First-principles data

[hybrid DFT (HSE06)] wurtzite GaN, Fe_Ga–Sn_Ga pair, charge 0, spin 2, about Cs symmetry, nucleus: Ga with 4 N at 1.90 to 1.97 Å, 3.2 Å from the atom with the most spin, mean of 2 alike (remark: the isotropic part lacks core polarization): isotropic hyperfine parameter a(⁶⁹Ga) = 6.19 MHz, ⁶⁹Ga anisotropic hyperfine parameter b (A∥ = a + 2b) = 0.56 MHz